First-principles data

According to PET-OMAD-S+D3(BJ) (machine-learned potential), tetragonal ScInAl2N4 (space group P-42m, no. 111) has an elastic constant C44 of 84.30 GPa, a Poisson's ratio (Voigt–Reuss–Hill average) of 0.318, a vL (polycrystal) of 7.633 km s⁻¹, a polycrystalline shear wave velocity of 3.941 km s⁻¹ and an elastic-constant Debye temperature TD of 569.5 K.